First-principles data

## monoclinic Ca₃NiPd [P2₁/m]
DFT-r2SCAN results
interband part of Im ε(ω) at a photon energy of 0.5 eV: 47
interband part of Im ε(ω) at a photon energy of 0.75 eV: 47
interband part of Im ε(ω) at a photon energy of 1 eV: 37
interband part of Im ε(ω) at a photon energy of 1.25 eV: 27
interband part of Im ε(ω) at a photon energy of 1.5 eV: 21
interband part of Im ε(ω) at a photon energy of 2 eV: 11

## tetragonal Ca₂EuAsCl₃ [P4/mmm]
r2SCAN+rVV10 results
interband part of Im ε(ω) at a photon energy of 0.5 eV: 4.0
interband part of Im ε(ω) at a photon energy of 0.75 eV: 2.0
interband part of Im ε(ω) at a photon energy of 1 eV: 1.3
interband part of Im ε(ω) at a photon energy of 1.25 eV: 0.91
interband part of Im ε(ω) at a photon energy of 1.5 eV: 0.72
interband part of Im ε(ω) at a photon energy of 2 eV: 1.2

## monoclinic Au₈In₃ [C2/m]
DFT-r2SCAN results
interband part of Im ε(ω) at a photon energy of 0.5 eV: 82
interband part of Im ε(ω) at a photon energy of 0.75 eV: 37
interband part of Im ε(ω) at a photon energy of 1 eV: 35
interband part of Im ε(ω) at a photon energy of 1.25 eV: 32
interband part of Im ε(ω) at a photon energy of 1.5 eV: 23
interband part of Im ε(ω) at a photon energy of 2 eV: 13

## tetragonal Ti₂PdAl [P4/mmm]
DFT-r2SCAN results
interband part of Im ε(ω) at a photon energy of 0.5 eV: 81
interband part of Im ε(ω) at a photon energy of 0.75 eV: 48
interband part of Im ε(ω) at a photon energy of 1 eV: 31
interband part of Im ε(ω) at a photon energy of 1.25 eV: 23
interband part of Im ε(ω) at a photon energy of 1.5 eV: 20
interband part of Im ε(ω) at a photon energy of 2 eV: 16

## Ba2RuNbO6 [Fm-3m]
DFT-r2SCAN results
interband part of Im ε(ω) at a photon energy of 0.5 eV: 0.47
interband part of Im ε(ω) at a photon energy of 0.75 eV: 0.11
interband part of Im ε(ω) at a photon energy of 1 eV: 0.04
interband part of Im ε(ω) at a photon energy of 1.25 eV: 0.01
interband part of Im ε(ω) at a photon energy of 1.5 eV: 0.00
interband part of Im ε(ω) at a photon energy of 2 eV: 4.1

## monoclinic La₄SiAs₂S [P2/m]
r2SCAN+rVV10 results
interband part of Im ε(ω) at a photon energy of 0.5 eV: 24
interband part of Im ε(ω) at a photon energy of 0.75 eV: 19
interband part of Im ε(ω) at a photon energy of 1 eV: 12
interband part of Im ε(ω) at a photon energy of 1.25 eV: 10
interband part of Im ε(ω) at a photon energy of 1.5 eV: 9.1
interband part of Im ε(ω) at a photon energy of 2 eV: 7.8

## tetragonal Zr₃Te₂ [I4/mmm]
r2SCAN+rVV10 results
interband part of Im ε(ω) at a photon energy of 3 eV: 14
interband part of Im ε(ω) at a photon energy of 5 eV: 8.9

## cubic ScCoPtSn [F4̄3m]
DFT-r2SCAN results
interband part of Im ε(ω) at a photon energy of 0.5 eV: 2.5
interband part of Im ε(ω) at a photon energy of 0.75 eV: 1.7
interband part of Im ε(ω) at a photon energy of 1 eV: 10
interband part of Im ε(ω) at a photon energy of 1.25 eV: 8.8
interband part of Im ε(ω) at a photon energy of 1.5 eV: 18
interband part of Im ε(ω) at a photon energy of 2 eV: 31

## CsV2WO8 [P-3m1]
r2SCAN+U results
interband part of Im ε(ω) at a photon energy of 0.5 eV: 12
interband part of Im ε(ω) at a photon energy of 0.75 eV: 1.9
interband part of Im ε(ω) at a photon energy of 1 eV: 0.99
interband part of Im ε(ω) at a photon energy of 1.25 eV: 2.3
interband part of Im ε(ω) at a photon energy of 1.5 eV: 2.8
interband part of Im ε(ω) at a photon energy of 2 eV: 0.85

## tetragonal La₅RhZn₄ [P4/mmm]
DFT-r2SCAN results
interband part of Im ε(ω) at a photon energy of 0.5 eV: 67
interband part of Im ε(ω) at a photon energy of 0.75 eV: 47
interband part of Im ε(ω) at a photon energy of 1 eV: 39
interband part of Im ε(ω) at a photon energy of 1.25 eV: 34
interband part of Im ε(ω) at a photon energy of 1.5 eV: 23
interband part of Im ε(ω) at a photon energy of 2 eV: 20

## hexagonal CaLaNi₄Si₂ [P6̄m2]
DFT-r2SCAN results
interband part of Im ε(ω) at a photon energy of 3 eV: 9.1
interband part of Im ε(ω) at a photon energy of 5 eV: 6.1

## Mo2AlSi3 [P4mm]
DFT-r2SCAN results
interband part of Im ε(ω) at a photon energy of 0.5 eV: 21
interband part of Im ε(ω) at a photon energy of 0.75 eV: 13
interband part of Im ε(ω) at a photon energy of 1 eV: 7.3
interband part of Im ε(ω) at a photon energy of 1.25 eV: 9.2
interband part of Im ε(ω) at a photon energy of 1.5 eV: 9.7
interband part of Im ε(ω) at a photon energy of 2 eV: 9.2